Computed values

Y5SbP4 (R-3m) was studied in DFT (r2SCAN), where its N(EF) with SOC equals 0.15 per eV per atom.
Ca3SbP (Pnma) was studied in r2SCAN+rVV10, where its stiffness matrix element C44 equals 20.1 GPa, its stiffness matrix element C55 equals 26.7 GPa and its stiffness matrix element C66 equals 26.6 GPa.
Within r2SCAN+rVV10, C38H32O4Si4 (P-1) is found to have a me* at 24° from [101] of 1.4 mₑ, a me* at 14° from [10−1] of 2.0 mₑ and an electron effective mass m* along a direction tilted 11° from the reciprocal axis b* of 3.8 mₑ.
LaPdAg (Pmma) was studied in DFT (r2SCAN), where its 4d-projected electron count per Ag site in the occupied bands equals 9.8 and its occupied Ag 4d band center relative to the Fermi level equals -4.97 eV.
Within DFT (r2SCAN), K2MgPu3O12 (P-1) is found to have a mh* at 2° from [10−1] of 11 mₑ.
La2I5 (P21/m) was studied in r2SCAN+rVV10, where its stiffness matrix element C46 equals -3.1 GPa.
CoTaTe4 (Pmn21) was studied in r2SCAN+rVV10, where its stiffness matrix element C44 equals 8.7 GPa, its stiffness matrix element C55 equals 15.6 GPa and its stiffness matrix element C66 equals 40.4 GPa.
Within DFT (r2SCAN), Y2Rh4IrB4 (Fmmm) is found to have a real dielectric function ε1(633 nm) of 2.4 and an imaginary part of the relative permittivity at 633 nm of 21.
KUBr6 (Cc) was studied in r2SCAN+rVV10, where its ⟨V_Bader⟩(K) equals 22.5 Å^3, its ⟨V_Bader⟩(U) equals 18.5 Å^3 and its ⟨V_Bader⟩(Br) equals 39.6 Å^3.
Within DFT (r2SCAN), MgGe(BO3)2 (R-3) is found to have a bulk elastic modulus of 168 GPa.
Y3Ir2PdSn3 (P-62m) was studied in DFT (r2SCAN), where its average interband ε₂ between 800 and 2500 nm equals 24.
C11H15AgCl2N2O6S (P21) was studied in r2SCAN+rVV10, where its calculated smallest direct gap equals 2.99 eV.
Ba3Ag4Sn8 (C2/m) was studied in DFT (r2SCAN), where its plasma frequency equals 3.19 eV, its r.m.s. Fermi speed equals 6.39 ×10⁵ m/s, its product of electrical resistivity ρ and carrier mean free path λ equals 32.4 ×10⁻¹⁶ Ω m², its lowest free-carrier plasma energy equals 2.41 eV, its highest plasma frequency ωp in any direction equals 3.79 eV and its resistivity–mean free path product along the best axis equals 23.9 ×10⁻¹⁶ Ω m².
Within DFT (r2SCAN), Ti3Cu4Si2 (P-62m) is found to have a 3d-projected electron count per Ti site in the occupied bands of 3.0, an occupied Ti 3d band center relative to the Fermi level of -1.98 eV, a 3d-projected electron count per Cu site in the occupied bands of 9.7, an occupied Cu 3d band center relative to the Fermi level of -3.64 eV, a 3p-projected electron count per Si site in the occupied bands of 3.4 and an occupied Si 3p band center relative to the Fermi level of -3.55 eV.
Ca2PoF2 (I4/mmm) was studied in DFT (r2SCAN), where its me* in the ab plane equals 0.74 mₑ and its electron mass parallel to the c-axis equals 41 mₑ.
LiSr3OsO6 (R-3c) was studied in DFT (r2SCAN), where its EFG tensor eigenvalue Vzz for Li equals -0.071 ×10²¹ V/m², its electric field gradient asymmetry η at the lithium nucleus equals 0.00, its size of the Li NMR quadrupolar coupling CQ equals 0.068 MHz, its position of the highest-frequency peak in the lithium NQR spectrum equals 0.034 MHz, its EFG tensor eigenvalue Vzz for Sr equals -4.36 ×10²¹ V/m² and its electric field gradient asymmetry η at the strontium nucleus equals 0.94.
Within DFT (r2SCAN), Sc2WO6 (P42/mnm) is found to have a stiffness matrix element C11 of 258 GPa, a stiffness matrix element C12 of 181 GPa, a stiffness matrix element C13 of 131 GPa, a stiffness matrix element C33 of 427 GPa, a stiffness matrix element C44 of 90.1 GPa and a stiffness matrix element C66 of 186 GPa.
Within r2SCAN+rVV10, CsMnInTe3 (C2/c) is found to have an E_form of -0.80 eV atom⁻¹.
Ba2Pd3Ag (R-3m) was studied in DFT (r2SCAN), where its worst-axis ρ0λ equals 19.2 ×10⁻¹⁶ Ω m².
Within DFT (r2SCAN), V4ZnC2S (P-6m2) is found to have a Bader partial charge averaged over V sites of 1.32 e, a Bader partial charge averaged over Zn sites of -0.53 e, a Bader partial charge averaged over C sites of -1.80 e and a Bader partial charge averaged over S sites of -1.15 e.
Within r2SCAN+rVV10, La6SiAs2Te3 (C2/m) is found to have a volume-normalised absorption cross-section of a small spherical particle in water over 400–700 nm of 10 μm²/μm³ and a volume-normalised absorption cross-section of a small spherical particle in water over 700–1350 nm of 9.2 μm²/μm³.
YBSe3 (P21/c) was studied in DFT (r2SCAN), where its band gap Eg neglecting spin-orbit coupling (r2SCAN) equals 1.81 eV.
Ti5Fe4Pd (P4/mmm) was studied in DFT (r2SCAN), where its ⟨V_Bader⟩(Ti) equals 10.2 Å^3, its ⟨V_Bader⟩(Fe) equals 16.8 Å^3 and its ⟨V_Bader⟩(Pd) equals 20.4 Å^3.
Na5InS4 (P21/m) was studied in DFT (r2SCAN), where its electron DOS mass mde equals 0.32 mₑ, its Nc at 300 K equals 4.4e+18 per cm³, its energy distance from the lowest conduction band to the next equals 1.09 eV, its effective mass of a hole (m*h) equals 1.1 mₑ, its mh* (DOS) equals 1.4 mₑ and its effective density of states in the valence band at 300 K equals 4.4e+19 per cm³.
Within DFT (r2SCAN), Ce3CdAlS7 (P63) is found to have a Ce atomic magnetic moment μ(Ce) of 0.99 μB.
Within DFT (r2SCAN), AgCu4(AsO4)3 (C2/c) is found to have a me* of 13.00 mₑ.
Within DFT (r2SCAN), La5Ni2Au5 (C2/m) is found to have a spectral width of the hyperbolic regime of 0.00 eV and an average interband ε₂ between 800 and 2500 nm of 39.
Within DFT (r2SCAN), NdCdTl (P63/mmc) is found to have a cell volume per atom of 26.8 Å³/atom.
Mg2Ir3Ge (R-3m) was studied in DFT (r2SCAN), where its Ir 5d projected DOS at the Fermi level (states/eV per Ir atom) equals 1.17, its Ge 4s projected DOS at the Fermi level (states/eV per Ge atom) equals 0.11 and its Ge 4p projected DOS at the Fermi level (states/eV per Ge atom) equals 0.28.
Cu2MgO4 (Pbcm) was studied in GW (G₀W₀@r2SCAN), where its spectral weight of the quasiparticle peak at the VBM equals 0.65 and its QP weight at the CBM equals 0.66.
BiB2O4(OH) (P31) was studied in DFT (r2SCAN), where its electron DOS mass mde equals 3.0 mₑ, its Nc at 300 K equals 1.3e+20 per cm³, its energy distance from the lowest conduction band to the next equals 0.19 eV, its effective mass of a hole (m*h) equals 2.4 mₑ, its mh* (DOS) equals 5.9 mₑ and its effective density of states in the valence band at 300 K equals 3.6e+20 per cm³.
Pt9In2Sb (P4/mmm) was studied in DFT (r2SCAN), where its ε2 at 3 eV excluding the intraband (Drude) term equals 19 and its ε2 at 5 eV excluding the intraband (Drude) term equals 7.0.